crystal, space group, case, method, remark, result
(11-20)-oriented AgAuIn2O4 surface, "P-6m2, no. 187", 8.2 Å film, PBEsol, -, surface energy 0.94 J/m2
(001)-oriented WMo2Si6 surface, "C222, no. 21", 19.9 Å film, PBE, -, work function 4.19 eV
Ga3NPAs, Cm, -, PBEsol, -, lattice constant a 12.22 Å; lattice constant b 3.674 Å; lattice constant c 5.150 Å; β of the conventional cell 114.9 °
NaO4I, "C2/c, no. 15", "F atom occupying an O lattice site, 1 in 16", r2SCAN, doubtful, substitution energy -1.31 eV